B1 SSr
functional: SevenNet-l3i5+D3(BJ) (machine-learned potential)
bulk modulus B: 53 GPa
observed: bulk modulus 58 GPa

Li3NO4 [Pnma, No. 62]
functional: PBE
remark: without LO-TO splitting
top zone-centre optical mode: 1025 1/cm

RbNiF3 (rubidium nickel fluoride) [P6_3/mmc, No. 194]
functional: PBEsol+U
net spin moment: 0.4 Bohr magnetons per atom
observed: RbNiF3 (6H hexagonal perovskite, P63/mmc): saturation moment per atom 0.152 μB (4.2 K)

Ta3WN4 [Imm2], +1% biaxial strain in the (010) plane
functional: LAK
density of electronic states g(E) within roughly 0.2 eV on either side of the Fermi level: 0.262 states/eV per atom

Ta2NbN3 [P-62c]
functional: vdW-DF
density of electronic states g(E) within roughly 0.4 eV on either side of the Fermi level: 0.111 states/eV per atom

ordered Mg0.5Zn0.5O [P3m1, No. 156], -3% (0001) biaxial strain
functional: PBE
orientationally averaged effective hole mass (harmonic average): 1.012 m_e

ZrVN2 (zirconium vanadium nitride) [P4/mmm, No. 123]
functional: r2SCAN
remark: doubtful: it includes the strain energy of another functional's geometry
E_form: -1.5 eV atom⁻¹

ordered In0.8Al0.2P [Imm2, No. 44], -2.4% (100) biaxial strain
functional: PBE
average volume per atom: 24 A^3/atom